At the r2SCAN meta-GGA level, CuCdGaS3 (space group C222_1, orthorhombic) (temperature: 300) shows a κ_ph ∥ c (300 K, BTE, r2SCAN) of 6.16 W/m-K and a relative increase in r²SCAN κ_lat at T = 300 K on removing phonon-isotope scattering of 1.41 %.